First-principles data

Q: What does r2SCAN meta-GGA give for InBi3O6 (R-3)?
A: The 6s orbital population per Bi atom (occupied states) is 1.7, the occupied Bi 6s band centre relative to the VBM is -8.29 eV, the 6p orbital population per Bi atom (occupied states) is 1.4, the occupied Bi 6p band centre relative to the VBM is -3.54 eV, the 5s orbital population per In atom (occupied states) is 0.5 and the occupied In 5s band centre relative to the VBM is -5.15 eV.

Task: estimate the r2SCAN meta-GGA result for Sc3Mg4Ag (P4/mmm).
Answer: 3d orbital population per Sc atom (occupied states) 2.1, centroid of the occupied Sc 3d PDOS (EF = 0) -0.88 eV, 4d orbital population per Ag atom (occupied states) 9.9 and centroid of the occupied Ag 4d PDOS (EF = 0) -5.17 eV

Task: estimate the r2SCAN meta-GGA result for LaScAu2 (P4/mmm).
Answer: 5d orbital population per La atom (occupied states) 2.4, centroid of the occupied La 5d PDOS (EF = 0) -2.00 eV, 4f orbital population per La atom (occupied states) 0.2, centroid of the occupied La 4f PDOS (EF = 0) -1.70 eV, 3d orbital population per Sc atom (occupied states) 1.8 and centroid of the occupied Sc 3d PDOS (EF = 0) -2.50 eV

Q: What does r2SCAN meta-GGA give for MgAl7 (Fm-3m)?
A: The 3p orbital population per Al atom (occupied states) is 2.2 and the centroid of the occupied Al 3p PDOS (EF = 0) is -4.22 eV.

Task: estimate the r2SCAN meta-GGA result for GaCo2Ti2 (P4/mbm).
Answer: 4p orbital population per Ga atom (occupied states) 2.6 and centroid of the occupied Ga 4p PDOS (EF = 0) -3.20 eV

Q: What does r2SCAN meta-GGA give for Eu2(SO4)3 (R-3c)?
A: The 5d orbital population per Eu atom (occupied states) is 1.1, the occupied Eu 5d band centre relative to the VBM is -4.12 eV, the 4f orbital population per Eu atom (occupied states) is 6.2, the occupied Eu 4f band centre relative to the VBM is -0.97 eV, the 3p orbital population per S atom (occupied states) is 1.2 and the occupied S 3p band centre relative to the VBM is -6.14 eV.

Task: estimate the r2SCAN meta-GGA result for La4CrOSe6 (Pmn21).
Answer: 2p orbital population per O atom (occupied states) 4.7, occupied O 2p band centre relative to the VBM -4.71 eV, 4p orbital population per Se atom (occupied states) 4.6 and occupied Se 4p band centre relative to the VBM -3.01 eV

Task: estimate the r2SCAN+rVV10 result for Bi2AuLa (I4/mmm).
Answer: 5d orbital population per La atom (occupied states) 2.2, 4f orbital population per La atom (occupied states) 0.2, centroid of the occupied La 4f PDOS (EF = 0) -1.41 eV, 5d orbital population per Au atom (occupied states) 9.7, centroid of the occupied Au 5d PDOS (EF = 0) -4.59 eV and 6s orbital population per Bi atom (occupied states) 1.7

Task: estimate the r2SCAN meta-GGA result for ordered AgGa0.5Al0.5O2 (I-4).
Answer: 3p orbital population per Al atom (occupied states) 0.7, occupied Al 3p band centre relative to the VBM -4.06 eV, 2p orbital population per O atom (occupied states) 5.1 and occupied O 2p band centre relative to the VBM -3.24 eV

Task: estimate the r2SCAN+rVV10 result for Ba3GeSe4 (Pmn21).
Answer: 5p orbital population per Ba atom (occupied states) 6.0, occupied Ba 5p band centre relative to the VBM -12.25 eV, 4s orbital population per Ge atom (occupied states) 1.8, occupied Ge 4s band centre relative to the VBM -6.25 eV, 4p orbital population per Ge atom (occupied states) 2.0 and 4p orbital population per Se atom (occupied states) 5.2

Q: What does r2SCAN+U give for V2TaTiO6 (P1)?
A: The 3d orbital population per Ti atom (occupied states) is 2.2, the occupied Ti 3d band centre relative to the VBM is -3.36 eV, the 5d orbital population per Ta atom (occupied states) is 2.4, the occupied Ta 5d band centre relative to the VBM is -6.65 eV, the 3d orbital population per V atom (occupied states) is 3.4 and the occupied V 3d band centre relative to the VBM is -1.49 eV.

Task: estimate the r2SCAN+rVV10 result for Pd5BiSe2 (I4/mmm).
Answer: 4d orbital population per Pd atom (occupied states) 9.2, centroid of the occupied Pd 4d PDOS (EF = 0) -3.10 eV, 6s orbital population per Bi atom (occupied states) 1.8, centroid of the occupied Bi 6s PDOS (EF = 0) -11.36 eV, 6p orbital population per Bi atom (occupied states) 3.0 and centroid of the occupied Bi 6p PDOS (EF = 0) -4.68 eV

Task: estimate the r2SCAN meta-GGA result for InAg2PdSr (Imm2).
Answer: 4d orbital population per Pd atom (occupied states) 9.5, centroid of the occupied Pd 4d PDOS (EF = 0) -2.68 eV, 4d orbital population per Ag atom (occupied states) 9.8, centroid of the occupied Ag 4d PDOS (EF = 0) -4.91 eV, 5s orbital population per In atom (occupied states) 1.5 and centroid of the occupied In 5s PDOS (EF = 0) -5.43 eV

Task: estimate the r2SCAN+rVV10 result for InAgBr5 (C2/c).
Answer: 4d orbital population per Ag atom (occupied states) 9.6, centroid of the occupied Ag 4d PDOS (EF = 0) -3.41 eV, 5s orbital population per In atom (occupied states) 0.9, centroid of the occupied In 5s PDOS (EF = 0) -6.30 eV, 5p orbital population per In atom (occupied states) 1.4 and 4p orbital population per Br atom (occupied states) 5.3

Q: What does r2SCAN meta-GGA give for MgZnSi2P4 (I-4)?
A: The 3d orbital population per Zn atom (occupied states) is 10, the occupied Zn 3d band centre relative to the VBM is -6.57 eV, the 3p orbital population per Si atom (occupied states) is 2.4, the 3p orbital population per P atom (occupied states) is 4.2 and the occupied P 3p band centre relative to the VBM is -2.66 eV.

Q: What does r2SCAN meta-GGA give for NiY4SeS2 (P2/m)?
A: The 3p orbital population per S atom (occupied states) is 4.7 and the centroid of the occupied S 3p PDOS (EF = 0) is -4.95 eV.

Task: estimate the r2SCAN meta-GGA result for PtCeH5 (Imm2).
Answer: 5d orbital population per Ce atom (occupied states) 1.8, occupied Ce 5d band centre relative to the VBM -4.17 eV, 4f orbital population per Ce atom (occupied states) 1.2, occupied Ce 4f band centre relative to the VBM -0.62 eV, 5d orbital population per Pt atom (occupied states) 8.8 and occupied Pt 5d band centre relative to the VBM -4.97 eV

Q: What does r2SCAN+rVV10 give for Sr2ZnBiAs (P21/m)?
A: The 3d orbital population per Zn atom (occupied states) is 10, the occupied Zn 3d band centre relative to the VBM is -7.57 eV, the 6s orbital population per Bi atom (occupied states) is 1.9, the occupied Bi 6s band centre relative to the VBM is -10.86 eV, the 6p orbital population per Bi atom (occupied states) is 4.7 and the occupied Bi 6p band centre relative to the VBM is -2.07 eV.

Q: What does r2SCAN meta-GGA give for Y2Ru3Ga4 (Fmmm)?
A: The 4p orbital population per Ga atom (occupied states) is 2.1 and the centroid of the occupied Ga 4p PDOS (EF = 0) is -3.16 eV.

Q: What does r2SCAN meta-GGA give for Al2BaGe2 (I4/mmm)?
A: The 4p orbital population per Ge atom (occupied states) is 3.5 and the centroid of the occupied Ge 4p PDOS (EF = 0) is -2.60 eV.

Task: estimate the r2SCAN meta-GGA result for SnPd2Y2 (Immm).
Answer: 5p orbital population per Sn atom (occupied states) 3.2 and centroid of the occupied Sn 5p PDOS (EF = 0) -2.76 eV

Q: What does r2SCAN meta-GGA give for SnZnAu6 (C2/m)?
A: The 5d orbital population per Au atom (occupied states) is 9.7, the centroid of the occupied Au 5d PDOS (EF = 0) is -4.48 eV, the 3d orbital population per Zn atom (occupied states) is 10, the centroid of the occupied Zn 3d PDOS (EF = 0) is -7.57 eV, the 5s orbital population per Sn atom (occupied states) is 1.7 and the centroid of the occupied Sn 5s PDOS (EF = 0) is -7.15 eV.

Q: What does r2SCAN meta-GGA give for K3GdTe2O9 (P63/mmc)?
A: The 3p orbital population per K atom (occupied states) is 6.0, the occupied K 3p band centre relative to the VBM is -11.58 eV, the 5d orbital population per Gd atom (occupied states) is 1.3, the occupied Gd 5d band centre relative to the VBM is -2.88 eV, the 4f orbital population per Gd atom (occupied states) is 7.1 and the occupied Gd 4f band centre relative to the VBM is -2.17 eV.

Task: estimate the r2SCAN+rVV10 result for BiDyTl2Se4 (P2/m).
Answer: 6s orbital population per Tl atom (occupied states) 1.9, occupied Tl 6s band centre relative to the VBM -4.88 eV, 6p orbital population per Tl atom (occupied states) 1.0, 5d orbital population per Dy atom (occupied states) 1.8, 6s orbital population per Bi atom (occupied states) 2.0 and occupied Bi 6s band centre relative to the VBM -10.62 eV

Task: estimate the r2SCAN meta-GGA result for SrTlIO6 (P-31c).
Answer: 2p orbital population per O atom (occupied states) 5.0 and occupied O 2p band centre relative to the VBM -2.15 eV

Task: estimate the r2SCAN+U result for AlNiTeO6 (P42nm).
Answer: 3d orbital population per Ni atom (occupied states) 8.0, occupied Ni 3d band centre relative to the VBM -3.35 eV, 3p orbital population per Al atom (occupied states) 0.6, occupied Al 3p band centre relative to the VBM -4.69 eV, 5s orbital population per Te atom (occupied states) 0.7 and occupied Te 5s band centre relative to the VBM -10.23 eV

Task: estimate the r2SCAN meta-GGA result for DyCu4Au (F-43m).
Answer: 5d orbital population per Dy atom (occupied states) 2.6, centroid of the occupied Dy 5d PDOS (EF = 0) -2.95 eV, 3d orbital population per Cu atom (occupied states) 9.7, centroid of the occupied Cu 3d PDOS (EF = 0) -3.07 eV, 5d orbital population per Au atom (occupied states) 9.6 and centroid of the occupied Au 5d PDOS (EF = 0) -4.86 eV

Q: What does r2SCAN+U give for Bi2CuSe4O12 (P21/c)?
A: The 6s orbital population per Bi atom (occupied states) is 1.9, the occupied Bi 6s band centre relative to the VBM is -7.97 eV, the 6p orbital population per Bi atom (occupied states) is 1.2, the occupied Bi 6p band centre relative to the VBM is -3.96 eV, the 3d orbital population per Cu atom (occupied states) is 9.2 and the occupied Cu 3d band centre relative to the VBM is -3.40 eV.

Task: estimate the r2SCAN+rVV10 result for Al2EuCl8 (P2/c).
Answer: 5d orbital population per Eu atom (occupied states) 0.8, occupied Eu 5d band centre relative to the VBM -5.67 eV, 4f orbital population per Eu atom (occupied states) 7.0, occupied Eu 4f band centre relative to the VBM -0.03 eV, 3p orbital population per Al atom (occupied states) 0.8 and occupied Al 3p band centre relative to the VBM -6.39 eV

Task: estimate the r2SCAN meta-GGA result for GaSi23 (Pm-3n).
Answer: 4s orbital population per Ga atom (occupied states) 1.7, centroid of the occupied Ga 4s PDOS (EF = 0) -4.95 eV, 4p orbital population per Ga atom (occupied states) 1.2, centroid of the occupied Ga 4p PDOS (EF = 0) -5.24 eV, 3p orbital population per Si atom (occupied states) 2.8 and centroid of the occupied Si 3p PDOS (EF = 0) -4.05 eV

Q: What does r2SCAN meta-GGA give for Pr7Ni3 (P63mc)?
A: The 5d orbital population per Pr atom (occupied states) is 2.3, the centroid of the occupied Pr 5d PDOS (EF = 0) is -1.36 eV, the 3d orbital population per Ni atom (occupied states) is 8.9 and the centroid of the occupied Ni 3d PDOS (EF = 0) is -1.93 eV.

Q: What does r2SCAN meta-GGA give for Ga3Cu2Zr (Cmmm)?
A: The 4d orbital population per Zr atom (occupied states) is 3.4, the centroid of the occupied Zr 4d PDOS (EF = 0) is -2.25 eV, the 3d orbital population per Cu atom (occupied states) is 9.7, the centroid of the occupied Cu 3d PDOS (EF = 0) is -3.26 eV, the 4s orbital population per Ga atom (occupied states) is 1.1 and the centroid of the occupied Ga 4s PDOS (EF = 0) is -6.69 eV.